Compound & Symmetry & Case & Method & Remark & A_iso(⁴⁷Ti) [MHz] & A_dip(⁴⁷Ti) (A∥ = A_iso + 2A_dip) [MHz] \\
\hline
anatase TiO2 & I41/amd, tetragonal & Fe_Ti defect, charge -1, spin 5/2, about D2d symmetry, nucleus: Ti with 6 O at 1.90 to 2.00 Å, 3.03 Å from the atom with the most spin, mean of 4 alike & DFT-HSE06 & hardly checked against measurements for such a metal & -0.33 & -0.17 \\